Calculated properties

According to PBEsol, layered hexagonal Al₀.₇₅Sc₀.₂₅N, held flat, with Zr substituted on 6.25% of cation sites and 2.08% of cation sites left vacant for charge compensation (wz (0001) in-plane lattice, ε∥ = -2%, 1 SQS, Al₃₂Sc₁₂Zr₃N₄₈) (remark: not checked against measurements) has an a-axis length of 3.218 Å and a lattice constant c of 4.585 Å.
According to PBEsol, the polar Pca2₁ phase of HfO₂ with 12.5 cat.% Gd and F on 6.25% of anion sites (fully relaxed, single Hf₂₈Gd₄O₆₀F₄ SQS) (remark: not checked against measurements) has an a-axis length of 5.265 Å, a cell length b of 5.073 Å and a lattice constant c of 5.109 Å.
According to LDA, AlN with dual cation substitution by Sr (4.17%) and Si (4.17%) in the layered-hexagonal (h-BN-type) phase, layers held planar (fully relaxed, single Al₄₄Sr₂Si₂N₄₈ SQS) (remark: not checked against measurements) has an a-axis length of 3.307 Å and a lattice constant c of 4.166 Å.
At the PBEsol level, Al₀.₇₅Sc₀.₂₅N with dual cation substitution by Mg (4.17%) and Hf (4.17%) in the layered-hexagonal (h-BN-type) phase, layers held planar (fully relaxed, single Al₃₂Sc₁₂Hf₂Mg₂N₄₈ SQS) (remark: not checked against measurements) shows an a-axis length of 3.431 Å and a lattice constant c of 4.274 Å.
According to LDA, perovskite-type CaTiO₃ in which barium replaces 4 of the calcium atoms and zirconium replaces 4 of the titanium atoms in 8 formula units (one special quasirandom structure, stress-free, space group P1, pseudo-cubic axes ordered a ≤ b ≤ c) (remark: not checked against measurements) has a unit-cell dimension a of 3.934 Å, a unit-cell dimension b of 3.969 Å, a lattice parameter c of 4.029 Å and a V_cell/Z of 62.91 Å^3.
According to LDA, B1-phase AlN with Ga occupying 4.17% and Gd occupying 4.17% of cation sites (fully relaxed, single Al₄₄Ga₂Gd₂N₄₈ SQS) (remark: not checked against measurements) has an a-axis length of 4.075 Å.
At the PBEsol level, cubic zinc-blende ZnO with 8.33% of the cations substituted by Li and 8.33% by Sc (fully relaxed, single Zn₄₀Li₄Sc₄O₄₈ SQS) (remark: not checked against measurements) shows an a-axis length of 4.556 Å.
At the PBEsol level, perovskite-structured KNbO₃ ((111)-oriented film, biaxial strain +2%, space group Cm (No. 8), pc axes with a ≤ b ≤ c) (remark: not checked against measurements) shows a unit-cell dimension a of 4.039 Å, a unit-cell dimension b of 4.047 Å, a lattice parameter c of 4.047 Å, a V_cell/Z of 66.11 Å^3, a mean octahedron–anion–octahedron bond angle of 170.4 degrees and a maximum absolute deviation of the lattice angles α, β, γ from 90° of 1.2 degrees.
At the r²SCAN+rVV10 level, layered hexagonal AlN alloyed with Y (8.33% of the cation sublattice), flat layers imposed (wz (0001) in-plane lattice, ε∥ = +1%, 1 SQS, Al₄₄Y₄N₄₈) (remark: not checked against measurements) shows an a-axis length of 3.198 Å and a lattice constant c of 4.460 Å.
According to r²SCAN+rVV10, Ruddlesden-Popper-type Sr₅Ti₄O₁₃ with barium substituting for 4 of the strontium atoms in 2 formula units (lowest arrangement found, stress-free, space group Fmm2, the ideal Ruddlesden-Popper cell's axes a ≤ b) (remark: not checked against measurements) has a unit-cell dimension a of 3.943 Å, a unit-cell dimension b of 3.943 Å, a lattice parameter c of 36.187 Å, a V_cell/Z of 281.31 Å^3 and a mean octahedron–anion–octahedron bond angle of 176.8 degrees.
According to PBEsol, non-centrosymmetric orthorhombic ZrO₂ (Pca2_1) with a cation-site Al fraction of 12.5%, a compensating O-site vacancy fraction of 3.12% and dopant clustering on adjacent sites (Zr₂₈Al₄O₆₂ supercell, cell shape and volume relaxed to zero stress) (remark: not checked against measurements) has an a-axis length of 5.227 Å, a cell length b of 5.002 Å and a lattice constant c of 5.036 Å.
According to r²SCAN+rVV10, B1-phase Al₀.₇₅Sc₀.₂₅N with Zn occupying 8.33% and Zr occupying 8.33% of cation sites (fully relaxed, single Al₂₈Sc₁₂Zr₄Zn₄N₄₈ SQS) (remark: not checked against measurements) has an a-axis length of 4.251 Å.
At the r²SCAN level, layered hexagonal (held flat) AlN with Mg on 16.7% of the cation sites and Si on 16.7% of the cation sites (clamped to the wurtzite phase's (0001) plane at -3% biaxial strain, one quasi-random Al32Mg8Si8N48 cell) (remark: not checked against measurements) shows an a-axis length of 3.027 Å and a lattice constant c of 5.018 Å.
According to r²SCAN, zinc blende ZnO with La on 12.5% of the cation sites and compensating vacancies on 6.25% of the cation sites (stress-free, one quasi-random Zn39La6O48 cell) (remark: not checked against measurements) has an a-axis length of 4.616 Å.
According to r²SCAN, AlN with dual cation substitution by Be (4.17%) and Sn (4.17%) in the layered-hexagonal (h-BN-type) phase, layers held planar (fully relaxed, single Al₄₄Be₂Sn₂N₄₈ SQS) (remark: not checked against measurements) has an a-axis length of 3.291 Å and a lattice constant c of 4.204 Å.
According to LDA, zincblende AlN with 8.33% of the cations replaced by Si and 8.33% of the anions by C (fully relaxed, single Al₄₄Si₄C₄N₄₄ SQS) (remark: not checked against measurements) has an a-axis length of 4.343 Å.
At the LDA level, perovskite-structured PbTiO₃ ((111)-oriented film, biaxial strain +2%, space group Cm (No. 8), pc axes with a ≤ b ≤ c) (remark: not checked against measurements) shows a unit-cell dimension a of 3.932 Å, a unit-cell dimension b of 3.932 Å, a lattice parameter c of 3.991 Å, a V_cell/Z of 61.65 Å^3, a mean octahedron–anion–octahedron bond angle of 167.8 degrees and a maximum absolute deviation of the lattice angles α, β, γ from 90° of 2.0 degrees.
At the PBEsol level, beryllium in P6₃/mmc shows a unit cell dimension a of 2.258 Å and a lattice parameter c of 3.560 Å.
According to r²SCAN+rVV10, polar orthorhombic (Pca21) ZrO2 with Zn on 6.25% of the cation sites and Mo on 6.25% of the cation sites (stress-free, one quasi-random Zr28Zn2Mo2O64 cell) (remark: not checked against measurements) has an a-axis length of 5.266 Å, a cell length b of 5.037 Å and a lattice constant c of 5.070 Å.
At the PBEsol level, RP-phase Sr₄Zr₃O₁₀ (film with 0% equibiaxial strain in the (001) plane, P21/c symmetry, Ruddlesden-Popper prototype cell axes, a ≤ b) (remark: not checked against measurements; the Ruddlesden-Popper cell can't hold tilts that may lower it) shows a unit-cell dimension a of 4.100 Å, a unit-cell dimension b of 4.100 Å, a lattice parameter c of 28.963 Å, a V_cell/Z of 243.45 Å^3, a mean octahedron–anion–octahedron bond angle of 156.2 degrees and a maximum absolute deviation of the lattice angles α, β, γ from 90° of 0.3 degrees.
According to LDA, AlN with dual cation substitution by Mg (16.7%) and Ti (16.7%) in the layered-hexagonal (h-BN-type) phase, layers held planar (wz (0001) in-plane lattice, ε∥ = -2%, 1 SQS, Al₃₂Mg₈Ti₈N₄₈) (remark: not checked against measurements) has an a-axis length of 3.105 Å and a lattice constant c of 4.439 Å.
According to PBEsol, polar Pca2₁ HfO₂ with cation-site fractions of 9.38% Ga and 9.38% V (fully relaxed, single Hf₂₆Ga₃V₃O₆₄ SQS) (remark: not checked against measurements) has an a-axis length of 5.264 Å, a cell length b of 4.970 Å and a lattice constant c of 5.019 Å.
According to LDA, cubic zinc-blende GaN with 16.7% of the cations substituted by Mg and 16.7% by Ge (fully relaxed, single Ga₃₂Mg₈Ge₈N₄₈ SQS) (remark: not checked against measurements) has an a-axis length of 4.478 Å.
According to PBEsol, layered hexagonal ZnS alloyed with Ca (4.17% of the cation sublattice), flat layers imposed (fully relaxed, single Zn₄₆Ca₂S₄₈ SQS) (remark: not checked against measurements) has an a-axis length of 3.967 Å and a lattice constant c of 5.715 Å.